First-principles data

r2SCAN+U run on Li2NiCo(PO4)2 [P21/m] finished: electron effective mass m_n* (density of states) = 20 m_e, effective conduction band density of states (300 K) = 2.2e+21 per cm³, energy of the next same-spin conduction band above the lowest conduction band = 0.00 eV, hole mass = 4.9 m_e, hole density-of-states effective mass = 5.7 m_e, effective density of states at the valence band edge at 300 K = 3.5e+20 per cm³
r2SCAN+rVV10 run on Sb2Si3O9 [P63/m] finished: electron effective mass m_n* (density of states) = 3.8 m_e, effective conduction band density of states (300 K) = 1.9e+20 per cm³, energy offset of the second conduction band from the first = 0.20 eV, hole mass = 1.7 m_e, hole density-of-states effective mass = 1.8 m_e, effective density of states at the valence band edge at 300 K = 6.3e+19 per cm³